Simulation summary

monoclinic hafnia [P21/c], nearest-neighbor Ca_Hf–W_Hf pair, charge -2, spin 1, about C1 symmetry, nucleus: Hf with 7 O at 2.04 to 2.24 Å, 3.4 Å from the atom with the most spin / r²SCAN on HSE06 geometries / Voronoi spin population of the atom: 0.008 electrons
3C-silicon carbide, Ag_Si center, 3C polytype, charge -2, spin 1/2, about C3v symmetry, nucleus: Ag with 4 C at 2.15 to 2.16 Å, part of the defect, 2.16 Å from the atom with the most spin / HSE06 hybrid DFT / Voronoi spin population of the atom: 0.189 electrons / spin-up minus spin-down s occupation in the atom's PAW sphere: -0.003 electrons / l = 1 component of the spin population in the atom's PAW sphere: 0.024 electrons / d-orbital spin population in the atom's PAW sphere: 0.119 electrons / N_f↑ − N_f↓ in the atom's PAW sphere: 0.001 electrons